First-principles data

Crystal  System  Theory  Remark  Result
reaction of the H₂PO₄⁻ anion with Ge(OH)₃–OGe(OH)₃ (model compound for GeO₂) that cleaves the Ge–O linkage in water  associative pathway, 3 additional explicit waters, etchant concentration 1 mol/L  PBE0-D3(BJ)/SMD//B3LYP-D4  this method missed its lab check  activation free energy at 25 °C (largest rise from the reactants or any earlier minimum) 43.2 kJ mol⁻¹; log10(k_Eyring/s⁻¹) per bond at 25 °C with 1 mol/L etchant 5.2
Si-Si bond cleavage by aqueous HF in the SiH₂(OH)-Si(SiH₃)(GeH₃)₂ cluster model of SiGe  explicit solvation by 3 further H2O, 1 mol dm⁻³ etchant, associative mechanism as an alternative to the lowest route found  LC-ωPBE-D3(BJ)/SMD//B3LYP-D4  this method missed its lab check  activation free energy at 25 °C (largest rise from the reactants or any earlier minimum) 84.8 kJ mol⁻¹
the aqueous cleavage of the Si-N bond of SiF-NH at a corner of the cage Si4(NH)6, whose other corners bear H (a cluster model of silicon nitride) by HF  3 further explicit waters, etchant at 1 mol/L, associative path  r²SCAN-D4/SMD//B3LYP-D4  this method missed its lab check; ωB97M-V's Si-N barriers are far below those from measured etch rates  activation free energy at 25 °C (largest rise from the reactants or any earlier minimum) 30.5 kJ mol⁻¹; log10(k_Eyring/s⁻¹) per bond at 25 °C with 1 mol/L etchant 7.5
Si-Si bond cleavage in SiHF₂-SiH₃ (a cluster model of silicon) by F⁻ in aqueous solution  explicit solvation by 3 further H2O, 1 mol dm⁻³ etchant, associative mechanism as an alternative to the lowest route found  PBE0-D3(BJ)/SMD//B3LYP-D4  this method missed its lab check  activation free energy at 25 °C (largest rise from the reactants or any earlier minimum) 77.9 kJ mol⁻¹
cleavage of the SiF-Si backbond by OH⁻ in water at a corner of the H-capped Si10 cage model of Si(111)  associative pathway, 3 additional explicit waters, etchant concentration 1 mol/L  LC-ωPBE-D3(BJ)/SMD//B3LYP-D4  this method missed its lab check  activation free energy at 25 °C (largest rise from the reactants or any earlier minimum) 54.7 kJ mol⁻¹; log10(k_Eyring/s⁻¹) per bond at 25 °C with 1 mol/L etchant 3.2
Si-N cleavage reaction in the SiN_x wet etch by aqueous HF (model cluster Si(NH₂)F₂-NHSiH₃)  explicit solvation by 3 further H2O, 1 mol dm⁻³ etchant, associative mechanism as an alternative to the lowest route found  DLPNO-CCSD(T)/CBS//B3LYP-D4 plus ωB97M-V/SMD solvation  this method missed its lab check; ωB97M-V's Si-N barriers are far below those from measured etch rates  activation free energy at 25 °C (largest rise from the reactants or any earlier minimum) 44.8 kJ mol⁻¹
the aqueous cleavage of the Ge-Ge bond of GeH3-GeH3 (a cluster model of germanium) by OH⁻  3 further explicit waters, etchant at 1 mol/L, direct path with no adduct  r²SCAN-D4/SMD//B3LYP-D4  this method missed its lab check; ωB97M-V's barriers for Ge and SiGe are far above those from measured etch rates  activation free energy at 25 °C (largest rise from the reactants or any earlier minimum) 92.7 kJ mol⁻¹; log10(k_Eyring/s⁻¹) per bond at 25 °C with 1 mol/L etchant -3.4
breaking of the Si–O bond in the SiO₂ model compound Si(OSiH₃)₂(OH)-OSiH₃ by HF combined with HCl under aqueous conditions  extra explicit H2O: 3, etchant: 1 mol/L, preassociated, mechanism: associative, path: alternative to lowest found  PBE0-D3(BJ)/SMD//B3LYP-D4  this method missed its lab check; a structure keeps a stray imaginary mode  activation free energy at 25 °C (largest rise from the reactants or any earlier minimum) 70.1 kJ mol⁻¹
cleavage of the Zr–O bond of the zirconium silicate cluster model Zr(OH)₃-OSi(OH)₃ by OH⁻ in water  3 extra explicit H2O, [etchant] = 1 M, hydrolysis pathway  r²SCAN-D4/SMD//B3LYP-D4  this method missed its lab check; the metal has fewer neighbors than in many solids, so may react far more easily than its film; the metal may hold too few waters; ωB97M-V's barriers on metals are below measured ones; forms with a further bridge, which can be much lower, were left out  activation free energy at 25 °C (largest rise from the reactants or any earlier minimum) 39.2 kJ mol⁻¹; log10(k_Eyring/s⁻¹) per bond at 25 °C with 1 mol/L etchant 5.9
aqueous cleavage of the Si-N bond of Si(NH2)-NH at a corner of the cage Si4(NH)6, whose other corners bear H (a cluster model of silicon nitride) by acid hydrolysis with H3O⁺  3 added explicit waters, c(etchant) = 1 mol/L, direct no-adduct path instead of the lowest path located  LC-ωPBE-D3(BJ)/SMD//B3LYP-D4  this method missed its lab check; ωB97M-V's Si-N barriers are far below those from measured etch rates  activation free energy at 25 °C (largest rise from the reactants or any earlier minimum) 25.2 kJ mol⁻¹
Ti(OH)₃–OTi(OH)₃ + H2O (aqueous Ti–O cleavage, TiO₂ cluster model)  extra explicit H2O: 3, medium: pure water, reaction: hydrolysis  PBE0-D3(BJ)/SMD//B3LYP-D4  this method missed its lab check; the metal has fewer neighbors than in many solids, so may react far more easily than its film; the metal may hold too few waters; ωB97M-V's barriers on metals are below measured ones; forms with a further bridge, which can be much lower, were left out  activation free energy at 25 °C (largest rise from the reactants or any earlier minimum) 47.1 kJ mol⁻¹; log10 of the Eyring rate constant per bond (s⁻¹) in pure water at 25 °C 4.5
wet-etch reaction in which HF in water breaks the Si-Si bond of silicon modeled as a Si(SiH₃)F₂-SiH₃ cluster  associative pathway, 2 additional explicit waters, etchant concentration 1 mol/L  r²SCAN-D4/SMD//B3LYP-D4  this method missed its lab check  activation free energy at 25 °C (largest rise from the reactants or any earlier minimum) 79.6 kJ mol⁻¹; log10(k_Eyring/s⁻¹) per bond at 25 °C with 1 mol/L etchant -1.2
aqueous cleavage of the Si-C bond of Si(OH)3-C≡CH (a cluster model of a low-k film, as made or after a plasma) by F⁻  explicit solvation by 3 further H2O, 1 mol dm⁻³ etchant, associative mechanism as an alternative to the lowest route found  ωB97M-V/C-PCM//B3LYP-D4  this method missed its lab check  activation free energy at 25 °C (largest rise from the reactants or any earlier minimum) 44.3 kJ mol⁻¹
Si(CH₃)₃-OSi(OH)₃ (a model compound for silanized oxides or low-k films) undergoing Si–O cleavage by HF₂⁻ in aqueous medium  associative pathway, 3 additional explicit waters, etchant concentration 1 mol/L  r²SCAN-D4/SMD//B3LYP-D4  this method missed its lab check  activation free energy at 25 °C (largest rise from the reactants or any earlier minimum) 79.8 kJ mol⁻¹; log10(k_Eyring/s⁻¹) per bond at 25 °C with 1 mol/L etchant -1.2
Si–N bond cleavage by H2O, aided by H₂PO₄⁻(aq), in the Si(OH)₃-NHSiH₃ cluster model of silicon nitride  explicit solvation by 3 further H2O, 1 mol dm⁻³ etchant, associative mechanism as an alternative to the lowest route found  PBE0-D3(BJ)/SMD//B3LYP-D4  this method missed its lab check; ωB97M-V's Si-N barriers are far below those from measured etch rates  activation free energy at 25 °C (largest rise from the reactants or any earlier minimum) 58.4 kJ mol⁻¹
aqueous cleavage of the Si-N bond of Si(NH2)2(OH)-NHSiH3 (a cluster model of silicon nitride) by water (helped by acetic acid)  associative pathway, 3 additional explicit waters, etchant concentration 1 mol/L  PBE0-D3(BJ)/SMD//B3LYP-D4  this method missed its lab check; probably overstates the barrier, as another protonated group would leave first; ωB97M-V's Si-N barriers are far below those from measured etch rates  activation free energy at 25 °C (largest rise from the reactants or any earlier minimum) 44.4 kJ mol⁻¹; log10(k_Eyring/s⁻¹) per bond at 25 °C with 1 mol/L etchant 5.0